Simulation summary

Al4P2BiAs (I-4) by DFT (r2SCAN) -> volume 23.5 Å³ per atom
Pb6Sn4S6TeSe3 (Cm) by DFT-PBEsol -> volume 26.4 Å³ per atom